DFT results

a-InGaZnO (In:Ga:Zn = 1:2:1), O atom (of a hydroxyl; neighbours Ga at 1.88 Å (which has 4 O), In at 2.21 Å (6 O); H at 1.000 Å; 1.0 Å from the defect) at interstitial H (charge +1; as a hydroxyl; nearest metals Ga at 2.3 Å, In at 2.6 Å, Ga at 2.8 Å, Ga at 2.8 Å and Ga at 2.9 Å) | LAK with a full core hole on r²SCAN geometries (remark: such values missed their lab check; a learned potential made the glass) | shift in the O K-edge absorption threshold with respect to the same atom without the defect 2.16 eV | ΔE_centroid (O K-edge XAS, relative to the same atom without the defect) 1.28 eV
a-In-Ga-O (cation ratio In:Ga = 1:5), O atom (of a hydroxyl; neighbours Ga at 1.95 Å (which has 4 O), Ga at 2.24 Å (5 O), In at 2.24 Å (6 O); H at 0.995 Å; 0.99 Å from the defect) at interstitial H (charge +1; as a hydroxyl; nearest metals Ga at 2.4 Å, Ga at 2.5 Å, Ga at 2.6 Å, In at 2.8 Å and Ga at 2.8 Å) | r²SCAN with a full core hole (remark: such values missed their lab check; a learned potential made the glass) | shift in the O K-edge absorption threshold with respect to the same atom without the defect 1.99 eV | ΔE_centroid (O K-edge XAS, relative to the same atom without the defect) 1.25 eV